First-principles data

LiLa2FeO6 (space group R-3)
functional: AM05
remark: not the ground state
net magnetic moment μ: 0.30 μ_B/atom

MnIn (space group P6/mmm), -1% [11-20] uniaxial strain
functional: DFT-LDA
net magnetic moment μ: 1.51 μ_B/atom